Relaxed structures from a DFT study of a free-standing 0.45 nm thick (100) film of HfN (Fm-3m); 2 atomic layers

They can include metastable forms, forms that only their symmetry keeps from distorting, and reference structures, such as a clean host or a free molecule. Many lattices were held, and may come from another functional.

A film (2 Hf and 2 N atoms), relaxed in PBEsol:
4
Lattice="3.1866 0 0 0 3.1866 0 0 0 17.3" pbc="T T F"
N 0 0 7.512
Hf 1.593 1.593 7.602
Hf 0 0 9.698
N 1.593 1.593 9.788

A film (2 Hf and 2 N atoms), relaxed in r2SCAN:
4
Lattice="3.1866 0 0 0 3.1866 0 0 0 17.3" pbc="T T F"
N 0 0 7.48
Hf 1.593 1.593 7.599
Hf 0 0 9.701
N 1.593 1.593 9.82
